We ran optB88-vdW on Co₇PdMn₄Ga₄ (space group Fd-3m) (dopants far apart) and found that its density of states within about 0.4 eV of the Fermi level is 0.579 states/eV per atom, its spin polarisation near the Fermi level is 54.46 %, its net spin moment of the cell is 34.39 μB and its largest spin moment on one atom is 2.937 μB. We ran r²SCAN+rVV10 on the (11-20) facet of GaAl₃N₂P₂ (space group P3m1) (thickness t = 7.0 Å) and found that its surface energy is 0.70 J/m2. We ran r²SCAN on Cd3PbSSeTe2 (space group Fmmm) and found that its density is 7.119 g/cm³, its mean distance to the nearest neighbour is 2.916 Å, its lattice constant a is 8.408 Å, its lattice constant b is 11.98 Å, its lattice constant c is 16.87 Å and its mean distance from Pb to its 6 nearest neighbours is 3.052 Å. When BaAu2AgGa (space group I-4m2) is calculated with HSE06, the density of states within about 0.2 eV of the Fermi level is 0.350 states/eV per atom. We ran TASK on the (100) surface of UIr2Si2 (space group P4/nmm) (8.1 Å film) (remark: not the ground state) and found that its density of states within about 0.2 eV of the Fermi level is 0.818 states/eV per atom, its spin polarisation near the Fermi level is 29.84 % and its largest spin moment on one atom is 2.367 μB. When neutral arsenic on the indium site (next to 1 As and 3 P) in In₂GaP₂As (space group Cm) (36-atom simulation cell) is calculated with r²SCAN, the mean outward shift of the defect site's first shell of neighbours is -0.003 Å and the largest shift of a host atom is 0.045 Å. We ran PBEsol on Zr substituting for Nb in cubic perovskite BaNbO3 (space group Pm-3m) (25% Zr) and found that its density of states within about 0.4 eV of the Fermi level is 0.244 states/eV per atom. When the (11-20) facet of Zr₂AlN (space group R-3m) (thickness t = 6.4 Å) is calculated with optB88-vdW, the density of states within about 0.2 eV of the Fermi level is 0.616 states/eV per atom.